Computed values

Q: What does PET-OMat-S (machine-learned potential) give for the V(In)[0] defect (site 1 of 4) in ordered In₀.₅Ga₀.₃₇₅Al₀.₁₂₅N [Cm] (32 atoms per supercell, pure elements as reference)?
A: The energy of formation is 5.80 eV.